## Bi2Sn4SiO13 (space group C2/c), (40-1) surface
r2SCAN+rVV10 results
E<sub>surf</sub>: 1.19 J/m2

## Mg<sub>2</sub>Ag<sub>2</sub>SrLi<sub>4</sub>Na<sub>3</sub>Te<sub>8</sub>(11-1) slab (space group C2/m, no. 12)
r2SCAN results
E<sub>surf</sub>: 0.32 J/m2

## Al<sub>4</sub>GeP<sub>3</sub>(101) slab (space group P-4m2, no. 115)
PBEsol results
E<sub>surf</sub>: 0.89 J/m2

## NbZn<sub>2</sub>Cd<sub>2</sub>Li<sub>3</sub>S<sub>8</sub>(102) slab (space group P-4, no. 81)
r2SCAN results
remark: may be polar
E<sub>surf</sub>: 0.54 J/m2

## SnCs<sub>4</sub>Se<sub>4</sub>(110) slab (space group P-43n, no. 218)
r2SCAN+rVV10 results
E<sub>surf</sub>: 0.40 J/m2

## RhScTe(10-13) slab (space group P6<sub>3</sub>mc, no. 186)
r2SCAN results
E<sub>surf</sub>: 0.82 J/m2

## LuTlO<sub>2</sub>(10-17) slab (space group R-3m, no. 166)
r2SCAN results
remark: perhaps lowered by a distortion
E<sub>surf</sub>: 0.41 J/m2

## boron carbide (B<sub>13</sub>C<sub>2</sub>), (02-21) face
r2SCAN results
E<sub>surf</sub>: 2.95 J/m2

## GaScAgYO<sub>5</sub>(11-20) slab (space group P31m, no. 157)
r2SCAN results
remark: may be polar
E<sub>surf</sub>: 1.10 J/m2

## Pb15Zr16TeO48 (space group Cm), (010) surface
r2SCAN results
remark: perhaps lowered by a distortion
E<sub>surf</sub>: 0.80 J/m2

## Pd<sub>4</sub>Mn(310) slab (space group I4/m, no. 87)
r2SCAN results
E<sub>surf</sub>: 1.73 J/m2

## Al<sub>7</sub>Ga<sub>2</sub>(110) slab (space group Immm, no. 71)
r2SCAN results
E<sub>surf</sub>: 0.83 J/m2